Calculated properties

## Ag4Zn2F9 [C2/c]
r2SCAN meta-GGA results
plasma frequency: 0.53 eV
rms Fermi velocity: 0.52 ×10⁵ m/s
resistivity times mean free path: 103 ×10⁻¹⁶ Ω m²
lowest plasma frequency: 0.27 eV
highest plasma frequency: 0.73 eV
resistivity times mean free path along best axis: 57.5 ×10⁻¹⁶ Ω m²

## V2FeRh [P4/mmm]
r2SCAN meta-GGA results
width of hyperbolic range: 0.00 eV
mean interband ε2 from 800 to 2500 nm: 44

## EuClF [P4/nmm]
r2SCAN meta-GGA results
mean Bader charge (Eu): 1.65 e
mean Bader charge (Cl): -0.81 e
mean Bader charge (F): -0.84 e

## K4Na2Pd(HIO6)2·8H2O [P-1]
r2SCAN meta-GGA results
electron mass (at 15° from a): 0.89 m_e
electron mass (at 11° from b): 0.94 m_e
electron mass (at 12° from the normal to the ab plane): 1.2 m_e

## C10H22Cl2N2O4 [P-1]
r²SCAN+rVV10 results
elastic constant (C24): 2.2 GPa
elastic constant (C25): -1.1 GPa
elastic constant (C26): -2.0 GPa
elastic constant (C34): 3.2 GPa
elastic constant (C35): -7.1 GPa
elastic constant (C36): -2.1 GPa

## InHf2Sb3 [P-4m2]
r2SCAN meta-GGA results
nearest neighbours (In–Sb): 2.84 Å
nearest neighbours (Hf–Sb): 3.02 Å

## ZrTiPdIn [P4mm]
r2SCAN meta-GGA results
nearest neighbours (Ti–Pd): 2.72 Å
nearest neighbours (Zr–Pd): 2.93 Å
nearest neighbours (Ti–In): 3.02 Å

## Mg4Ba2GeSi3 [P-4m2]
r2SCAN meta-GGA results
unscreened plasma energy of free electrons: 4.24 eV
least unscreened plasma energy over polarisations: 0.54 eV
lowest plasmon: 11.85 eV
sunlight absorbed by an opaque piece: 51 %
daylight through a 10 nm film: 31 %
width of hyperbolic range: 1.04 eV

## Mg2YSi2 [I4/mmm]
r2SCAN meta-GGA results
field gradient Vzz (Y): 1.00 ×10²¹ V/m²
field gradient's asymmetry (Y): 0.00
field gradient Vzz (Mg): -0.42 ×10²¹ V/m²
field gradient's asymmetry (Mg): 0.00
quadrupole coupling size (Mg): 2.03 MHz
highest NQR line (Mg): 0.609 MHz

## Cd2Lu [P6/mmm]
r2SCAN meta-GGA results
resistivity times mean free path along worst axis: 13.2 ×10⁻¹⁶ Ω m²

## Al2AuY3 [P4/mmm]
r2SCAN meta-GGA results
nearest neighbours (Y–Au): 3.09 Å
nearest neighbours (Y–Al): 3.15 Å

## gadolinium vanadate [P4/nbm]
r2SCAN meta-GGA results
nearest neighbours (V–O): 1.73 Å
nearest neighbours (Gd–O): 2.41 Å